| Crystal | Space group | Case | Functional | Remark | Result |
|---|---|---|---|---|---|
| gas-phase reaction MnBr(CO)5 → MnBr(CO)4 + CO | - | - | ωB97M(2)//PBE0-D3(BJ) | this method missed its lab check | bond dissociation enthalpy at 298 K 138.5 kJ/mol |
| gas-phase electron-impact dissociative ionization (SiCl3)2O + e⁻ → SiCl3OSiCl2⁺ (rearranged) + Cl + 2e⁻ | - | parent molecule: hexachlorodisiloxane | r2SCAN-D4//ωB97X-D3(BJ) | not checked against measurements | thermochemical onset at 0 K 11.92 eV |
| the reaction CCO* → C2* + O* on Rh(111) precovered with 7.9 O per nm² | - | 1.01 nm² cell | r2SCAN+rVV10//rev-vdW-DF2 | the same calculation in rev-vdW-DF2 missed its lab check on clean surfaces' barriers; the layer rearranges into a higher form than its reference, and a lower one may exist; the search may have missed a lower arrangement of the layer; the slab's lower magnetic state isn't used | forward barrier E_a,fwd, referenced to the adsorbed reactant 3.45 eV; reverse activation barrier from the separately adsorbed products 0.94 eV; E_TS(covered) − E_TS(clean), both relative to the gas phase 1.92 eV |
| the gas-phase reaction B(OiPr)3 + H2S → B(OiPr)2(SH) + iPrOH | - | - | ωB97M-V//PBE0-D3(BJ) | not checked against measurements | ΔrH(298 K) 72.0 kJ/mol; reaction Gibbs energy, Δ_rG, at T = 298 K and p = 1 bar 60 kJ/mol; reaction Gibbs energy, Δ_rG, at T = 500 K and p = 1 bar 50 kJ/mol; reaction Gibbs energy, Δ_rG, at T = 700 K and p = 1 bar 39 kJ/mol |
| Zn/W co-substituted wurtzite AlN with cation-site fractions of 25% Zn and 8.33% W | - | zero stress, single Al32Zn12W4N48 SQS, homogeneous polarization switching via the nonpolar h-BN-like phase | GGA-PBEsol | not checked against measurements; an electronic state is unsure; a structure has almost no gap, so the k-mesh may be too coarse | ferroelectric switching barrier 177.3 meV per formula unit; energy of the switched state referenced to the as-built state, dopants staying on the same sites 18.3 meV per formula unit |
| an interstitial O2 molecule in amorphous Ga2O3 | - | at a site beside a void where it rests at charge 0 as a triplet O2 molecule, with O bonded to no metal, and O bonded to no metal | HSE06 (relaxed in HSE06) | a learned potential made the glass; not checked against measurements, and a related check on crystals missed; one site in one model | (0/-2) level's depth below the conduction band minimum 1.06 eV; (0/-1) level's depth below the conduction band minimum 1.10 eV; (-1/-2) level's depth below the conduction band minimum 1.03 eV |
| lone Pd atom on free-standing graphene with a single C vacancy, strained by +2% biaxially | - | - | rev-vdW-DF2 on r2SCAN+rVV10 geometries | not checked against measurements; leaving the opening costs more | permeation barrier across the sheet, referenced to the landing site 2.68 eV |
| gas-phase dissociation CuCp⁺ → Cu⁺ + Cp | - | - | ωB97M-V//ωB97X-D3(BJ) | not checked against measurements | reaction energy for dissociation at 0 K 2.56 eV |
| the intermediate in the aqueous cleavage of the Si-N bond of Si(OH)3-N(SiH3)2 (a cluster model of silicon nitride) by H3PO4 | - | 3 further explicit waters, etchant at 1 mol/L, associative path; at this point: adduct | B3LYP-D4/C-PCM | - | interatomic distance r(Si-N) for the bond to the departing group 2.092 Å |
| NiSi | Pnma | MnP-type structure, axes b < a < c, in shear on (001) along [010], other stresses relaxed | r²SCAN | - | strain along the plane normal under 10.9% shear 3.4 %; strain along the plane normal under 11.4% shear 4.0 %; strain along the plane normal under 12.2% shear 5.0 %; strain along the plane normal under 14% shear 6.0 % |
| Ni_i (intralayer) in free-standing monolayer 1T-PtSe2 | - | - | r2SCAN+rVV10 | not checked against measurements | binding energy of the free neutral atom to the sheet (positive if bound) 2.84 eV |
| HI adsorbed on the Co/Si-terminated CoSi(100) surface | - | - | RPBE//rev-vdW-DF2 | the same calculation in rev-vdW-DF2 missed its lab check | E_ad (negative = bound) -0.26 eV |
| Cu | Fm-3m | step along [001] on the (110) surface, non-reconstructed (320) vicinal slab, 1 ML step height, 6.3 Å terrace width | RPBE on rescaled PBEsol geometries | rough, as it depends on the slab's thickness; such dipoles came out smaller than the few measured ones | step dipole moment per repeat unit (positive when it reduces the work function) 0.032 D |
| Ru adatom on Co(10-10) | - | - | transition-state theory on r2SCAN+rVV10 with RPBE's prefactor | this method missed its lab check on barriers; the prefactor is assumed, and may be tenfold off | per-path rate constant for adatom exchange with a surface atom at 25 °C 0.00012 s⁻¹; per-path rate constant for adatom exchange with a surface atom at 100 °C 0.23 s⁻¹; per-path rate constant for adatom exchange with a surface atom at 250 °C 1300 s⁻¹; per-path rate constant for adatom exchange with a surface atom at 400 °C 150000 s⁻¹ |
| thin melt-quenched Rh2O3 film on fcc Rh(111) | - | overlayer of 45 atoms/nm², configurational average (n = 2), 100 Å² surface supercell | PBEsol + Boltzmann transport | the same calculation in r2SCAN missed its lab check; a learned potential made the layer | degree of diffuse electron scattering, 1 - p (0 when purely specular) 0.873; resistivity increase due to surface scattering times film thickness, per surface, for thick films 4.56 μΩ cm nm |
| oxygen vacancy with incorporated nitrogen near the interface between amorphous HfO2 and the amorphous In3GaZn2O8 beneath it | - | 0.5 Å into the a-In3GaZn2O8 from interface 1 | HSE | one site in one model | M_tot (spin) for charge state +3 2 Bohr magnetons; closest-neighbor bond length of the N atom, to O, charge state +3 1.236 Å; intrinsic atomic orbital charge, N atom, q = +3 -0.17 e; maximum Hirshfeld spin moment on a single atom (N), charge state +3 1.15 Bohr magnetons |